Computed values

At the TPSS level, tetragonal Ba3CaH4N4 in I4mm, No. 107 (remark: doubtful: the cell and its end members may not have kept one structure) shows a ΔH_mix relative to BaHN (I4mm) and CaHN (I4mm) of 39.69 meV atom⁻¹.

At the DFT (PBEsol) level, tetragonal BaCa3H4N4 in I4mm, No. 107 (remark: doubtful: the cell and its end members may not have kept one structure) shows a ΔH_mix relative to BaHN (I4mm) and CaHN (I4mm) of 48.88 meV atom⁻¹.

At the TPSS level, tetragonal BaCaH2N2 in I4_1md, No. 109 (remark: doubtful: the cell and its end members may not have kept one structure) shows a ΔH_mix relative to BaHN (I4mm) and CaHN (I4mm) of 58.87 meV atom⁻¹.